formula & symmetry & system & theory & remark & result \\
\hline
VTi$_2$Si$_3$C$_6$ & P3m1 & at 6 GPa & WC & - & density of states within about 0.4 eV of the Fermi level 0.299 states/eV per atom \\
Hf3Pt5 & Pbam & - & PBEsol & doubtful: the average over energy may be far from the value at the Fermi level itself, and can even change the other way & density of states within about 0.4 eV of the Fermi level 0.482 states/eV per atom \\
Ba6Bi3N2 & I4/mmm & - & AM05 & - & density of states within about 0.4 eV of the Fermi level 1.199 states/eV per atom \\
CrPtPdNi & P2/m & +1.6% biaxial strain in the (010) plane & LAK & - & density of states within about 0.4 eV of the Fermi level 0.756 states/eV per atom; spin polarisation near the Fermi level -13.40 %; largest spin moment on one atom 3.539 μB \\
Ti2TaAlIr4Pt8 & Fmm2 & on the lattice of Ti2TaAlIr4Co8 & PBEsol & - & density of states within about 0.4 eV of the Fermi level 0.370 states/eV per atom \\
Y2SbTe & Imma & - & PBEsol & - & density of states within about 0.4 eV of the Fermi level 0.386 states/eV per atom; energy relative to the R-3m order 1.035 meV/atom \\
Hf$_6$Co$_4$Cu$_5$Au intermetallic & Amm2 & -2.4% uniaxial strain along [001], other dimensions held & PBEsol & - & density of states within about 0.4 eV of the Fermi level 0.735 states/eV per atom; energy relative to the unstrained cell 6.282 meV/atom; uniaxial stress, positive in tension -5.710 GPa \\
Fe$_{10}$Ga$_5$Sn intermetallic & Immm & - & mBEEF & - & density of states within about 0.4 eV of the Fermi level 0.567 states/eV per atom; spin polarisation near the Fermi level -37.82 %; largest spin moment on one atom 2.643 μB \\
Hf$_2$NiCu$_3$AlGa & P3m1 & - & LDA & - & density of states within about 0.4 eV of the Fermi level 0.433 states/eV per atom \\
Co$_2$Ir$_2$CuRu$_2$ intermetallic & Pm & - & PBEsol & - & density of states within about 0.4 eV of the Fermi level 1.114 states/eV per atom; spin polarisation near the Fermi level -18.03 %; largest spin moment on one atom 1.776 μB \\
C$_{18}$H$_{12}$N$_2$Se$_2$ & P-1 & - & LDA & - & density of states within about 0.4 eV of the Fermi level 0.070 states/eV per atom \\
Cr4AgZnSe8 & F-43m & - & HSE06 & - & density of states within about 0.4 eV of the Fermi level 0.236 states/eV per atom; spin polarisation near the Fermi level 38.09 %; largest spin moment on one atom 3.139 μB \\